Calculated properties

triclinic La2MoO6Y in P1, triclinic; PBEsol (remark: not the ground state); volume 15.1 Å³ per atom